formula & space group & case & functional & a-axis lattice constant [Å] & lattice parameter c [Å] & theoretical density [g/cm^3] & mean nearest-neighbor separation [Å] & distance from sulfur to the closest atom in its first coordination shell [Å] & d$_{max}$ from S to its first coordination shell [Å] & experiment \\
\hline
famatinite Cu$_{3}$SbS$_{4}$ & I-42m & +0.75% (001) biaxial strain & r2SCAN & 5.412 & 10.63 & 4.699 & 2.311 & 2.291 & 2.442 & unstrained Cu3SbS4 (famatinite, I-42m): a = 5.38, c = 10.76 Å, density 4.52 g/cm³ (given as specific gravity) \\